Calculated properties

| Compound | Space group | Method | Result |
|---|---|---|---|
| orthorhombic Ti3MoGa2 | #65 | r2SCAN, from the optical spectrum | plasma energy of the free electrons 2.29 eV |
| hexagonal La5ZnPb3 | #193 | DFT-r2SCAN | density 7.88 g/cm³; energy above competing phases 38 meV/atom; cohesive energy 3.98 eV/atom; states at Fermi level 0.77 per eV per atom |